Calculated properties

Au3CuAg2 (C2/m) / PET-MAD-S 1.6 (machine-learned potential) / S-wave velocity of the polycrystalline material: 1.427 km/s / Debye temperature from elastic constants: 188.0 K
orthorhombic Zn3CdTe2Se2 (Pmm2) / MACE-MPA-0 (machine-learned potential) / S-wave velocity of the polycrystalline material: 1.927 km/s / Debye temperature from elastic constants: 210.8 K
orthorhombic Lu4PbBaO8 (Amm2) / PBEsol / S-wave velocity of the polycrystalline material: 2.135 km/s / Debye temperature from elastic constants: 293.0 K
monoclinic Hg2Be3Se3Te2 (Cm) / r2SCAN / S-wave velocity of the polycrystalline material: 2.051 km/s / Debye temperature from elastic constants: 237.5 K
rhombohedral V3NbTa2 (R-3m) / PET-OMAD-S (machine-learned potential) / S-wave velocity of the polycrystalline material: 1.996 km/s / Debye temperature from elastic constants: 269.7 K
cubic Al4CdMgO8 (F-43m) / MACE-MPA-0 (machine-learned potential) / S-wave velocity of the polycrystalline material: 4.161 km/s / Debye temperature from elastic constants: 637.3 K
tetragonal Pt8WMo (P4/m) / MACE-MPA-0 (machine-learned potential) / S-wave velocity of the polycrystalline material: 2.324 km/s / Debye temperature from elastic constants: 311.4 K
rhombohedral SnIn2Ni3 (R32) / SevenNet-l3i5 (machine-learned potential) / S-wave velocity of the polycrystalline material: 1.673 km/s / Debye temperature from elastic constants: 216.4 K